compound & symmetry & system & theory & remark & E$_{form}$ [eV] \\
\hline
Cs2PtCl6 & Fm-3m & neutral Pt vacancy, 36-atom cell, from the pure elements & SevenNet-0 (machine-learned potential) & - & 4.1 \\
trigonal Te & P3121 & neutral F interstitial, 27-atom cell, from the pure elements & RPBE & doubtful: it includes the strain energy of another functional's geometry & -1.1 \\
HfN$_8$Zr$_7$ & C2/m, #12 & neutral Zr monovacancy (site 4 of 4), pure-element reservoirs, 32-atom supercell & PET-OMAD-S (machine-learned potential) & - & 3.3 \\
TaNbMoP3 & P3m1 & neutral P interstitial, under +1% of biaxial strain in the (0001) plane, 24-atom cell, from the pure elements & PBEsol & - & 3.8 \\
AlAs$_2$In$_2$Sb & P3m1, #156 & neutral As antisite on the Sb site, pure-element reservoirs, 24-atom supercell & SevenNet-0+D3(BJ) (machine-learned potential) & - & -0.5 \\
AgLiTa$_2$Te$_6$ & C2/m, #12 & neutral Te monovacancy (next to 2 Ag, 3 Ta and 7 Te), pure-element reservoirs, 30-atom supercell & PBEsol & - & 1.7 \\
Li3N & P6/mmm & neutral Li vacancy (6-fold site), 32-atom cell, N-rich & SevenNet-0+D3(BJ) (machine-learned potential) & - & 0.5 \\
S$_5$Te$_3$V$_2$W$_2$ & Cm, #8 & neutral S monovacancy (site 2 of 5), pure-element reservoirs, 24-atom supercell & r2SCAN & doubtful: it includes the strain energy of another functional's geometry & 3.1 \\
AsLiN$_4$NaP & I-4, #82 & neutral P antisite on the Li site, pure-element reservoirs, 32-atom supercell & AM05 & doubtful: it includes the strain energy of another functional's geometry & 5.1 \\
AlIn$_3$O$_6$ & R3, #146 & neutral In antisite on the Al site, pure-element reservoirs, 40-atom supercell & PBE & doubtful & 3.7 \\
TiNbB4 & P-3m1 & neutral B vacancy, 54-atom cell, from the pure elements & r2SCAN & - & 1.4 \\
Al$_2$GaInO$_6$ & Cm, #8 & neutral O monovacancy (next to 2 Al, 1 Ga and 1 In), pure-element reservoirs, 30-atom supercell & PBE & - & 4.2 \\
Al$_7$Ga & Cmmm, #65 & neutral Ga antisite on the Al site (next to 12 Al), 32-atom simulation cell, Ga-rich chemical potentials & PBE & doubtful: it includes the strain energy of another functional's geometry & 0.2 \\
In$_3$N$_4$Y & Pm-3m, #221 & neutral Y monovacancy, pure-element reservoirs, 32-atom supercell & r2SCAN & - & 10.3 \\
AlN$_4$Sc$_2$Y & P2, #3 & neutral Y monovacancy (site 1 of 2), pure-element reservoirs, 32-atom supercell & PBE & - & 8.1 \\
InMg$_5$ & P-62m, #189 & neutral Mg monovacancy (next to 3 In and 9 Mg), 36-atom simulation cell, Mg-rich chemical potentials & PET-MAD-S 1.6 (machine-learned potential) & - & 0.6 \\
HfS$_4$Sn & P-3m1, #164 & neutral Sn antisite on the Hf site, pure-element reservoirs, 24-atom supercell & SevenNet-l3i5+D3(BJ) (machine-learned potential) & - & 3.7 \\
cubic niobium carbide & - & neutral N interstitial, 54-atom simulation cell, C-rich chemical potentials & MACE-MPA-0 (machine-learned potential) & - & 3.1 \\
O$_2$PbZn & P4/nmm, #129 & neutral O monovacancy (next to 4 Pb), pure-element reservoirs, 32-atom supercell & TPSS & doubtful: it includes the strain energy of another functional's geometry & 3.5 \\
SSe$_2$TeZn$_4$ & Pm, #6 & neutral interstitial S, pure-element reservoirs, 32-atom supercell & PET-OMAD-S+D3(BJ) (machine-learned potential) & - & 1.2 \\
Ge$_3$O$_8$Si & P2/m, #10 & neutral Ge monovacancy (site 2 of 2), pure-element reservoirs, 48-atom supercell & LDA & doubtful: it includes the strain energy of another functional's geometry & 12.3 \\
Cd4S3Se & P3m1 & neutral S vacancy (site 3 of 3), 32-atom cell, from the pure elements & PBEsol & - & 2.8 \\
Ag$_2$Cl$_6$Re & R-3, #148 & neutral Ag monovacancy, pure-element reservoirs, 36-atom supercell & r2SCAN+rVV10 & doubtful: it includes the strain energy of another functional's geometry & 0.9 \\
6H-silicon carbide & - & neutral C antisite on the Si site (site 1 of 3), 48-atom simulation cell, C-rich chemical potentials & PET-OMAD-S (machine-learned potential) & - & 3.2 \\
CoSn2 & I4/mcm & neutral Co vacancy, 24-atom cell, Sn-rich & PBE & - & 0.3 \\
CHfN$_2$Zr$_2$ & P-3m1, #164 & neutral Zr monovacancy, pure-element reservoirs, 24-atom supercell & PBEsol & - & 5.3 \\
Al$_6$As$_7$Ga & Cm, #8 & neutral As antisite on the Al site (site 3 of 6), pure-element reservoirs, 42-atom supercell & PBE+D4 & doubtful: it includes the strain energy of another functional's geometry & 2.2 \\
GaIn$_3$Se$_2$Te$_2$ & P3m1, #156 & neutral interstitial Ga, pure-element reservoirs, 32-atom supercell & r2SCAN & doubtful: it includes the strain energy of another functional's geometry & 1.6 \\
AsSbSe$_3$ & Pnma, #62 & neutral interstitial Se, pure-element reservoirs, 40-atom supercell & MACE-MPA-0 (machine-learned potential) & doubtful: it includes the strain energy of another functional's geometry & 1.1 \\
Al$_3$GaN$_4$ & Pmc2$_1$, #26 & neutral H interstitial, pure-element reservoirs, 32-atom supercell & PBE & - & 3.2 \\
C$_2$SiW & R3m, #160 & neutral C monovacancy (3-fold site), pure-element reservoirs, 28-atom supercell & LAK & doubtful: it includes the strain energy of another functional's geometry & 1.0 \\
Co$_3$NiSi$_8$ & I4/mmm, #139 & neutral interstitial Ni, pure-element reservoirs, 24-atom supercell & r2SCAN & doubtful: it includes the strain energy of another functional's geometry & 0.3 \\